Computed values

With DD-r²SCANH with spin-orbit coupling, we obtain for Y2O2Te in I4/mmm a DD-r2SCANH minimum direct gap minus fundamental gap of 1.15 eV.
With DD-r²SCANH with spin-orbit coupling, we obtain for ZnGa2SiN4 in I-42m a DD-r2SCANH minimum direct gap minus fundamental gap of 0.00 eV.
Calculations on InGeS in P-3m1 with DD-r²SCANH with spin-orbit coupling yield a DD-r2SCANH minimum direct gap minus fundamental gap of 0.00 eV.
Calculations on BiNa2AsS4 in P1 with DD-r²SCANH with spin-orbit coupling yield a DD-r2SCANH minimum direct gap minus fundamental gap of 0.04 eV.